[GGA-PBE] HfZrO4 (P21/m), (010) surface, 3.6 Å film: ionization potential = 6.21 eV
[HSE06@PBE] monoclinic hafnium tin sulfide HfSnS4 (P21), (100) surface, t_film = 6.2 Å: ionization potential = 7.27 eV
[HSE] trigonal copper indium telluride CuInTe2 (P3m1), (11-20) surface, t_film = 6.6 Å: ionization potential = 5.32 eV
[HSE] ordered GeTe0.25Se0.75, freestanding sheet: ionization potential = 4.57 eV
[HSE] polar orthorhombic ZrO2, (100) surface, t_film = 5.3 Å (remark: doubtful: the cells may differ in a second way, such as a distortion that only some of them made, so their differences needn't come from the stated change): ionization potential = 8.34 eV
[GGA-PBEsol] tetragonal GeSe2 (I-42d), (110) surface, t_film = 12.9 Å: ionization potential = 6.13 eV
[HSE06@PBE] Hf2SnS5O, freestanding sheet (remark: doubtful): ionization potential = 6.82 eV
[PBE+D3] trigonal InGaNAs (P3m1), (11-20) surface, t_film = 7.4 Å: ionization potential = 4.71 eV